DFT results

[r2SCAN with half a core hole] a-InGaZnO₄ at a low density of 5.24 g/cm³, O atom (neighbours Ga at 1.75 Å (which has 3 O), Zn at 1.98 Å (5 O), Zn at 2.01 Å (4 O); 3.06 Å from the defect) at an O vacancy (charge +2; the missing O was bonded to 2 Ga and 1 Zn; nearest metals Ga at 2.3 Å, Ga at 2.8 Å, Zn at 3.4 Å and In at 4.0 Å), broadening width 1 eV, energies corrected to reproduce the experimental peak in ZnO (remark: not checked against measurements; a learned potential made the glass): O K-edge XAS peak cross-section (1st of 4 peaks) = 0.53 Mb, maximum cross-section σ_max of O K-edge absorption peak 2 of 4 = 0.89 Mb, absolute height of the 3rd of 4 oxygen K-edge absorption peaks = 0.79 Mb, σ_abs at the 4th of 4 O K-edge maxima = 1.01 Mb